Computed values

## MgS2 (#166)
GGA-PBEsol results
remark: doubtful: it relaxed to a cell whose proportions differ from the given one's by over 8%
mean electronic relative permittivity: 6.396
long-wavelength refractive index (mean over directions): 2.529

## NbSbS (Immm)
r2SCAN+D3(BJ)+SOC results
remark: doubtful: it includes the strain energy of another functional's geometry
formation energy: -0.53 eV per atom

## YHfB4 (#191)
r2SCAN+rVV10 results
resistivity times mean free path, ρλ (along c): 15.52 10⁻¹⁶ Ω m²

## Hf2ZrN (#65)
optB86b-vdW results
volume: 17.4 Å³ per atom

## Ge2MnSe4 (R-3m)
rVV10 results
lowest optical phonon at the zone centre (negative if imaginary): 30.71 cm⁻¹

## Cs2GeP2 (#72)
HSE results
computed smallest direct gap: 2.400 eV

## Ag2Pd2Ni (#10)
r²SCAN results
net magnetic moment: 0.22 μB per atom

## Cu2GaBSe4 (#82)
optB88-vdW results
hole mass (harmonic mean over directions): 0.393 m_e

## InScB2Sb4 (I-42m)
GGA-PBEsol results
volume: 23.6 Å³ per atom

## InGaSbN (P4/nmm)
GGA-PBEsol results
density of states within about 0.2 eV of the Fermi level: 0.246 states/eV per atom

## CsRb2KAu2Bi2 (#6)
r²SCAN results
mean distance from K to its 7 nearest neighbours: 3.714 Å
mean distance from Rb to its 7 nearest neighbours: 3.793 Å

## MgYAu2 (#225)
r²SCAN results
elastic constant C44: 13.46 GPa
Poisson's ratio (Hill average): 0.415
longitudinal speed of sound in a polycrystal: 3.344 km/s
transverse speed of sound in a polycrystal: 1.272 km/s
elastic Debye temperature: 157.1 K

## ZrS2 (#12)
SCAN+rVV10 results
computed band gap: 1.13 eV
experiment: ZrS2 (P-3m1): band gap = 1.68 eV (n-type)

## MgLa2TiO6 (#12)
GGA-PBEsol results
formation energy: -3.34 eV per atom

## Na2Al2OSe3 (#5)
BLYP results
computed smallest direct gap: 2.843 eV

## ScGaIn2S6 (#6), in the ScGaBi2S6 lattice
r²SCAN results
computed smallest direct gap: 1.889 eV

## TiSnPtS6 (#146), under 2 GPa pressure
rVV10 results
computed smallest direct gap: 0.621 eV

## Ti4C5 (#87)
r²SCAN results
lowest optical phonon at the zone centre (negative if imaginary): 257.9 cm⁻¹

## TaTi2W3 (P4/mmm)
r²SCAN results
resistivity times mean free path, ρλ (along c): 6.244 10⁻¹⁶ Ω m²

## GaAl3P3Sb (Cm), -1% uniaxial strain along [010]
r²SCAN results
computed smallest direct gap: 0.596 eV

## ZrBiSe (#71)
GGA-PBEsol results
density of states within about 0.2 eV of the Fermi level: 0.223 states/eV per atom
shear modulus (Hill average): 21.45 GPa
Young's modulus (Hill average): 58.86 GPa
Poisson's ratio (Hill average): 0.372
longitudinal speed of sound in a polycrystal: 3.470 km/s
transverse speed of sound in a polycrystal: 1.567 km/s

## Ta8Hg (I4/mmm)
HSE results
computed band gap: 0.00 eV

## Sc2TiN2 (#166)
r²SCAN results
remark: doubtful
Drude plasma energy (mean over directions): 2.425 eV
Drude plasma energy (along c): 1.563 eV

## LuScTa2O8 (P2)
r²SCAN results
mean distance from Sc to its 6 nearest neighbours: 2.143 Å
mean distance from Lu to its 6 nearest neighbours: 2.217 Å